DFT results

Calculations on ScTiRu (P-62m) with DFT (PBEsol) yield a density of states within about 0.2 eV of the Fermi level of 1.163 states/eV per atom, a shear modulus (Hill average) of 31.21 GPa, a Young's modulus (Hill average) of 86.87 GPa, an elastic constant C11 of 171.3 GPa, an elastic constant C12 of 124.6 GPa and an elastic constant C13 of 113.0 GPa.
Calculations on Ni6AlAs (P4/mmm) with HSE06 hybrid DFT yield a density of states within about 0.2 eV of the Fermi level of 0.411 states/eV per atom.
Calculations on TaHfWMo (F-43m) (on the lattice of TaNbWMo) with DFT (PBEsol) yield a density of states within about 0.2 eV of the Fermi level of 1.057 states/eV per atom, a mean Fermi velocity of 5.912 10⁵ m/s, a Drude plasma energy (mean over directions) of 8.600 eV and a resistivity times mean free path, ρλ (mean over directions) of 4.810 10⁻¹⁶ Ω m².
With r2SCAN meta-GGA, we obtain for Cd<sub>4</sub>Co (I4/m) (+1.5% biaxial strain parallel to (001)) (remark: doubtful: this method may have relaxed the cell to another structure than the given one) a density of states within about 0.2 eV of the Fermi level of 0.373 states/eV per atom, an energy relative to the unstrained cell of -1.222 meV/atom and a mean in-plane stress, positive in tension of -2.018 GPa.